Computed values

rhombohedral tristrontium tungstate (R-3), N_O, site 18f at 0.03 0.17 0.9 / r²SCAN with HSE06 band edges (remark: further charges may be stable) / number of unpaired spins in charge state +3: 0.00 / number of unpaired spins in charge state +2: 1 / number of unpaired spins in charge state 0: 1 / number of unpaired spins in charge state -1: 0.00
rocksalt lead telluride (Fm-3m), Pb_Te / r²SCAN+rVV10 with HSE06 band edges / number of unpaired spins in charge state +4: 0.00 / number of unpaired spins in charge state +2: 0.00 / number of unpaired spins in charge state +1: 3 / number of unpaired spins in charge state -1: 1 / number of unpaired spins in charge state -2: 0.00
tetragonal barium gold oxide (BaAu₂O₄) (I4₁/a), Y_Ba / r²SCAN with HSE06 band edges (remark: further charges may be stable) / number of unpaired spins in charge state +1: 0.00 / number of unpaired spins in charge state 0: 1
monoclinic magnesium germanium nitride (Cm), Vac_Ge, site 2a at 0.75 0 0.27 / r²SCAN with HSE06 band edges (remark: further charges may be stable) / number of unpaired spins in charge state +2: 0.00 / number of unpaired spins in charge state +1: 1 / number of unpaired spins in charge state 0: 0.00 / number of unpaired spins in charge state -1: 1 / number of unpaired spins in charge state -2: 2 / number of unpaired spins in charge state -3: 1
Ga2AlN3 (Imm2), Ga vacancy / r²SCAN with HSE06 band edges / number of unpaired spins in charge state +3: 0.00 / number of unpaired spins in charge state +1: 2 / number of unpaired spins in charge state 0: 3 / number of unpaired spins in charge state -1: 2 / number of unpaired spins in charge state -2: 1 / number of unpaired spins in charge state -3: 0.00
trigonal InSiO₃ (P-31m), Vac_Si / r²SCAN with HSE06 band edges (remark: further charges may be stable) / number of unpaired spins in charge state +1: 5 / number of unpaired spins in charge state 0: 4 / number of unpaired spins in charge state -1: 3 / number of unpaired spins in charge state -2: 2 / number of unpaired spins in charge state -3: 1 / number of unpaired spins in charge state -4: 0.00
monoclinic GeIrSe (P2₁), F_Se, site 2a at 0.34 0.26 0.94 / r²SCAN with HSE06 band edges / number of unpaired spins in charge state +1: 0.00 / number of unpaired spins in charge state 0: 1 / number of unpaired spins in charge state -1: 0.00
orthorhombic CuBSe₂ (Pna2₁), Cr_Cu / r²SCAN with HSE06 band edges (remark: further charges may be stable) / number of unpaired spins in charge state +1: 4 / number of unpaired spins in charge state 0: 5
cubic strontium tin oxide (Sr₆SnO₈) (Fm-3m), Al_Sn / r²SCAN with HSE06 band edges (remark: further charges may be stable) / number of unpaired spins in charge state 0: 1 / number of unpaired spins in charge state -1: 0.00
Sr9Cu2Zn4O14 (C2/m), Cu vacancy / r²SCAN with HSE06 band edges / number of unpaired spins in charge state +1: 0.00 / number of unpaired spins in charge state 0: 1 / number of unpaired spins in charge state -1: 0.00
wurtzite magnesium telluride (P6₃mc), Vac_Te / r²SCAN+rVV10 with HSE06 band edges (remark: further charges may be stable) / number of unpaired spins in charge state +2: 0.00 / number of unpaired spins in charge state 0: 0.00 / number of unpaired spins in charge state -1: 1
tetragonal NdBi₂O₄I (P4/mmm), Sn_Bi / r²SCAN with HSE06 band edges / number of unpaired spins in charge state +1: 0.00 / number of unpaired spins in charge state 0: 1 / number of unpaired spins in charge state -1: 0.00
monoclinic Li₄SeO₅ (C2/c), Vac_O, site 8f at 0.18 0.33 0.66 / r²SCAN with HSE06 band edges (remark: further charges may be stable) / number of unpaired spins in charge state +2: 0.00 / number of unpaired spins in charge state +1: 1 / number of unpaired spins in charge state 0: 0.00
orthorhombic AgBiSCl₂ (Cmcm), Ni_Bi / r²SCAN with HSE06 band edges / number of unpaired spins in charge state 0: 1 / number of unpaired spins in charge state -1: 2 / number of unpaired spins in charge state -2: 1
orthorhombic magnesium tin nitride (Pna2₁), Sn_N, site 4a at 0.09 0.13 0.38 / r²SCAN with HSE06 band edges (remark: further charges may be stable) / number of unpaired spins in charge state +3: 0.00 / number of unpaired spins in charge state 0: 1
tetragonal strontium disulfide (I4/mcm), Br_S / r²SCAN with HSE06 band edges / number of unpaired spins in charge state +1: 0.00 / number of unpaired spins in charge state 0: 1 / number of unpaired spins in charge state -1: 0.00
monoclinic tin(IV) sulfite (P2₁/c), Cr_Sn / r²SCAN with HSE06 band edges (remark: further charges may be stable) / number of unpaired spins in charge state 0: 2 / number of unpaired spins in charge state -1: 3
tetragonal KLi₂AsSe₄ (I-42m), Mo_As / r²SCAN+rVV10 with HSE06 band edges (remark: further charges may be stable) / number of unpaired spins in charge state +1: 0.00 / number of unpaired spins in charge state 0: 1
trigonal BiSnSbO₆ (P312), Sb_Sn / r²SCAN with HSE06 band edges / number of unpaired spins in charge state +1: 0.00 / number of unpaired spins in charge state 0: 1 / number of unpaired spins in charge state -1: 0.00
Al7BN8 (Cm), interstitial P / r²SCAN with HSE06 band edges / number of unpaired spins in charge state +5: 0.00 / number of unpaired spins in charge state +3: 0.00 / number of unpaired spins in charge state +2: 1 / number of unpaired spins in charge state +1: 0.00 / number of unpaired spins in charge state 0: 1 / number of unpaired spins in charge state -1: 0.00
Dy(IO3)3 (P21/c), O vacancy, site 4e at 0.22 0.21 0.82 / r²SCAN with HSE06 band edges (remark: further charges may be stable) / number of unpaired spins in charge state +2: 0.00 / number of unpaired spins in charge state +1: 1 / number of unpaired spins in charge state 0: 0.00
monoclinic silver indium tungstate (P2/c), Sr_Ag / r²SCAN with HSE06 band edges (remark: further charges may be stable) / number of unpaired spins in charge state +1: 0.00 / number of unpaired spins in charge state 0: 1
roterbärite (BiCuPdSe₃), Seᵢ / r²SCAN with HSE06 band edges / number of unpaired spins in charge state +1: 1 / number of unpaired spins in charge state 0: 0.00
orthorhombic calcium aluminum sulfide (CaAl₄S₇) (Pmn2₁), Al_Ca / r²SCAN with HSE06 band edges / number of unpaired spins in charge state +1: 0.00 / number of unpaired spins in charge state 0: 1 / number of unpaired spins in charge state -1: 0.00